Calculated properties

Compound & Symmetry & Functional & Result \\
\hline
hexagonal Ba$_{3}$BO$_{3}$As & P6$_{3}$/mmc & DFT-r2SCAN & mean phonon frequency (Ba) 91 cm-1; mean phonon frequency (B) 867 cm-1; mean phonon frequency (As) 105 cm-1; mean phonon frequency (O) 427 cm-1 \\
cubic Al$_{3}$GaSb$_{4}$ & P$\bar{4}$3m & r2SCAN+rVV10 & mean phonon frequency (Ga) 161 cm-1; mean phonon frequency (Al) 280 cm-1; mean phonon frequency (Sb) 123 cm-1 \\
γ-MnS & - & DFT-r2SCAN & mean phonon frequency (Mn) 160 cm-1; mean phonon frequency (S) 245 cm-1 \\
half-Heusler SnAuY & - & DFT-r2SCAN & mean phonon frequency 122 cm-1; Debye temperature of the mean phonon frequency 234 K; widest phonon gap 24 cm-1; zero point energy 22.6 meV/atom; isochoric specific heat at 298 K 0.179 J/(g K) \\
monoclinic Hf$_{4}$Ca$_{4}$O$_{11}$ & Pm & DFT-r2SCAN & mean phonon frequency (Ca) 200 cm-1; mean phonon frequency (Hf) 158 cm-1; mean phonon frequency (O) 401 cm-1 \\
BaNb8O14 & Pbam & DFT-r2SCAN & mean phonon frequency (Ba) 103 cm-1; mean phonon frequency (Nb) 242 cm-1; mean phonon frequency (O) 429 cm-1 \\
monoclinic ZnC$_{4}$O$_{4}$·2H$_{2}$O & C2/c & DFT-r2SCAN & mean phonon frequency (Zn) 154 cm-1; mean phonon frequency (H) 1688 cm-1; mean phonon frequency (C) 855 cm-1; mean phonon frequency (O) 464 cm-1 \\
orthorhombic AgCsCl$_{2}$ & - & r2SCAN+rVV10 & mean phonon frequency (Cs) 56 cm-1; mean phonon frequency (Ag) 68 cm-1; mean phonon frequency (Cl) 141 cm-1 \\
monoclinic GaPt$_{2}$Ca$_{2}$ & C2/c & DFT-r2SCAN & mean phonon frequency (Ca) 168 cm-1; mean phonon frequency (Pt) 94 cm-1; mean phonon frequency (Ga) 156 cm-1 \\
monoclinic Ni$_{5}$Ca$_{6}$O$_{15}$ & P2$_{1}$ & r2SCAN+U & mean phonon frequency (Ca) 206 cm-1; mean phonon frequency (Ni) 342 cm-1; mean phonon frequency (O) 429 cm-1 \\
orthorhombic MnVF$_{5}$·2H$_{2}$O & Imma & r2SCAN+U & mean phonon frequency (Mn) 190 cm-1; mean phonon frequency (V) 327 cm-1; mean phonon frequency (O) 380 cm-1; mean phonon frequency (H) 1673 cm-1; mean phonon frequency (F) 285 cm-1 \\
orthorhombic GeRuS & Pmn2$_{1}$ & DFT-r2SCAN & mean phonon frequency (Ge) 194 cm-1; mean phonon frequency (Ru) 209 cm-1; mean phonon frequency (S) 328 cm-1 \\
tetragonal Cu$_{2}$SrBaS$_{2}$F$_{2}$ & P4mm & DFT-r2SCAN & mean phonon frequency (Ba) 108 cm-1; mean phonon frequency (Sr) 132 cm-1; mean phonon frequency (Cu) 84 cm-1; mean phonon frequency (S) 215 cm-1; mean phonon frequency (F) 256 cm-1 \\
SrCa3Se4 & Cmmm & r2SCAN+rVV10 & mean phonon frequency (Sr) 128 cm-1; mean phonon frequency (Ca) 173 cm-1; mean phonon frequency (Se) 128 cm-1 \\
HfZrSeS5 & Pm & r2SCAN+rVV10 & mean phonon frequency (Hf) 129 cm-1; mean phonon frequency (Zr) 192 cm-1; mean phonon frequency (Se) 146 cm-1; mean phonon frequency (S) 261 cm-1 \\
spinel MnCo$_{2}$S$_{4}$ & - & DFT-r2SCAN & mean phonon frequency (Co) 252 cm-1; mean phonon frequency (Mn) 187 cm-1; mean phonon frequency (S) 294 cm-1 \\
trigonal Ga$_{2}$Mg$_{2}$Te$_{5}$ & P$\bar{3}$m1 & r2SCAN+rVV10 & mean phonon frequency (Mg) 200 cm-1; mean phonon frequency (Ga) 156 cm-1; mean phonon frequency (Te) 98 cm-1 \\
rhombohedral Cr$_{4}$LaSe$_{8}$ & R$\bar{3}$m & DFT-r2SCAN & mean phonon frequency (La) 88 cm-1; mean phonon frequency (Cr) 199 cm-1; mean phonon frequency (Se) 142 cm-1 \\
CdC4N2H4Cl2 & C2/m & r2SCAN+rVV10 & mean phonon frequency (Cd) 109 cm-1; mean phonon frequency (C) 853 cm-1; mean phonon frequency (N) 714 cm-1; mean phonon frequency (H) 1678 cm-1; mean phonon frequency (Cl) 155 cm-1 \\
ZnWO4 & P2/c & DFT-r2SCAN & mean phonon frequency (Zn) 165 cm-1; mean phonon frequency (W) 196 cm-1; mean phonon frequency (O) 477 cm-1 \\
monazite-type CeAsO$_{4}$ & - & r2SCAN+U & mean phonon frequency (Ce) 125 cm-1; mean phonon frequency (As) 333 cm-1; mean phonon frequency (O) 442 cm-1 \\
monoclinic NdSbO$_{4}$ & P2$_{1}$/c & DFT-r2SCAN & mean phonon frequency (Nd) 141 cm-1; mean phonon frequency (Sb) 240 cm-1; mean phonon frequency (O) 440 cm-1 \\
rhombohedral Ti$_{2}$CN & R$\bar{3}$m & DFT-r2SCAN & mean phonon frequency (Ti) 280 cm-1; mean phonon frequency (C) 616 cm-1; mean phonon frequency (N) 515 cm-1 \\
Li3Sr2C6O6N6F & P63/m & DFT-r2SCAN & mean phonon frequency (Li) 340 cm-1; mean phonon frequency (Sr) 124 cm-1; mean phonon frequency (C) 990 cm-1; mean phonon frequency (O) 514 cm-1; mean phonon frequency (N) 714 cm-1; mean phonon frequency (F) 267 cm-1 \\